DFT results

bare Ru(0001), reaction HfCpCl3 → Hf(C5H5)Cl2* + Cl* (HfCpCl3 = trichloro(cyclopentadienyl)hafnium) at a full inhibitor layer of acetic acid (bound by AcOH → C2H3O2* + ½ H2; 7.6 per nm²), 1.57 nm² cell, gas at 10 Pa; transition-state theory on optB88-vdW//r2SCAN+rVV10 (remark: not checked against measurements; from a constrained structure, not a true saddle; the inhibitors move aside, over an unknown barrier; with estimated vibrations); log10 of the rate constant of the reaction from the adsorbed state in s⁻¹ (250 °C): -40.1
silicon (100) surface, 2×1 dimer reconstruction, with one hydrogen atom on each dimer atom, reaction Hf(MeCp)2Me(OMe) → Hf(MeCp)2(OMe)* + Me* (opening one of the surface's Si-Si bonds; Hf(MeCp)2Me(OMe) = methoxo(methyl)bis(methylcyclopentadienyl)hafnium), 1.18 nm² surface unit cell, gas-phase pressure of 10 Pa; transition-state theory on optB88-vdW//r2SCAN+rVV10 (remark: r2SCAN+rVV10 missed its lab check on sticking probabilities; from a constrained structure, not a true saddle; with estimated vibrations); log10 of the rate constant of the reaction from the adsorbed state in s⁻¹ (250 °C): -0.4
a-SiO$_2$ slab with 4.1 surface OH per nm², reaction O-[C5H13O2Si]* + Ru(EtCp)(dmpd) → O-Ru(EtCp)* + [C5H13O2Si]dmpd (Ru(EtCp)(dmpd) = (2,4-dimethylpentadienyl)(ethylcyclopentadienyl)ruthenium) at a full inhibitor layer of trimethoxy(propyl)silane (bound by Si(nPr)(OMe)3 + H* → SiC5H13O2* + CH4O; 2.8 per nm²), 1.45 nm² surface unit cell, gas-phase pressure of 10 Pa; transition-state theory on rev-vdW-DF2//r2SCAN+rVV10 (remark: not checked against measurements; a structure isn't fully relaxed; from a constrained structure, not a true saddle; one patch of a glass that a learned potential made; the slab has a lower form; with estimated vibrations); log10 of the rate constant of the reaction from the adsorbed state in s⁻¹ (250 °C): -40.2
W (110), bare, reaction [C2H5O]* + Mo(NtBu)2(NMe2)2 → NMe2* + [C2H5O]Mo(NtBu)2(NMe2) (Mo(NtBu)2(NMe2)2 = bis(tert-butylimido)bis(dimethylamido)molybdenum) at a full inhibitor layer of ethanol (bound by EtOH → C2H5O* + ½ H2; 6.7 per nm²), less one molecule per cell,, 1.48 nm² surface unit cell, gas-phase pressure of 10 Pa; transition-state theory on rev-vdW-DF2//r2SCAN+rVV10 (remark: not checked against measurements; a higher saddle may lie on the way; an inhibitor lifts off the surface, over an unknown barrier; an unconfirmed saddle; the reference layer relaxed to a lower form; with estimated vibrations); log10 of the rate constant of the reaction from the adsorbed state in s⁻¹ (250 °C): -21.8
a-HfO$_2$ slab with 6.7 surface OH per nm², reaction [C6H6N]* + Hf(OtBu)4 → OtBu* + [C6H6N]Hf(OtBu)3 (Hf(OtBu)4 = tetrakis(tert-butoxo)hafnium) at a full inhibitor layer of aniline (bound by aniline + OH* → C6H6N* + H2O; 4.2 per nm²), less one molecule per cell,, 1.19 nm² surface unit cell, gas-phase pressure of 10 Pa; transition-state theory on ωB97M-V//r2SCAN+rVV10 (remark: not checked against measurements; an unconfirmed saddle; crowded by its periodic images; one patch of a glass that a learned potential made; with estimated vibrations); log10 of the rate constant of the reaction from the adsorbed state in s⁻¹ (250 °C): -3.7
Mo (110), bare, reaction Hf(NMe2)4 → Hf(NMe2)3* + NMe2* (Hf(NMe2)4 = tetrakis(dimethylamido)hafnium) at a full inhibitor layer of bis(dimethylamino)dimethylsilane (bound by SiMe2(NMe2)2 → SiC6H17N2* + ½ H2; 2.0 per nm²), 1.54 nm² surface unit cell, gas-phase pressure of 10 Pa; transition-state theory on optB88-vdW//r2SCAN+rVV10 (remark: not checked against measurements; from a constrained structure, not a true saddle; the inhibitors move aside, over an unknown barrier; with estimated vibrations); log10 of the rate constant of the reaction from the adsorbed state in s⁻¹ (250 °C): -29.1
amorphous Si$_3$N$_4$ with surface densities of 4.3 NH$_2$ and 4.3 NH per nm², reaction N-H* + HfCl4 → N-HfCl3* + HCl at a full inhibitor layer of HCOOH (bound by HCOOH + NH2* → CHO2* + NH3; 4.3 per nm²), less one molecule per cell,, 1.16 nm² surface unit cell, gas-phase pressure of 10 Pa; transition-state theory on ωB97M-V//r2SCAN+rVV10 (remark: not checked against measurements; its edge-sharing tetrahedra may be unusually reactive; one patch of a glass that a learned potential made; the slab has a lower form; with estimated vibrations); log10 of the rate constant of the reaction from the adsorbed state in s⁻¹ (250 °C): -2.5
bare TiN(100) surface, reaction [C5H4N]* + MoF6 → F* + [C5H4N]MoF5* at a full inhibitor layer of pyridine (bound by pyridine → C5H4N* + ½ H2; 4.5 per nm²), 1.78 nm² surface unit cell, gas-phase pressure of 10 Pa; transition-state theory on optB88-vdW//r2SCAN+rVV10 (remark: not checked against measurements; each molecule is taken to wait as the bound ion; from a constrained structure, not a true saddle; its electronic state is in doubt; the adsorbed precursor is ionized, so this holds only at about one per cell; the top may be a constrained point on the way into the layer; with estimated vibrations); log10 of the rate constant of the reaction from the adsorbed state in s⁻¹ (400 °C): -7.5